## rhombohedral Pb₄Sr₄S₄TeSe₃ (R3m)
LC-ωPBE results
remark: doubtful: it includes the strain energy of another functional's geometry
energy of mixing from SrPbSSe and SrPbSTe in the R3m structure: 9.959 meV/atom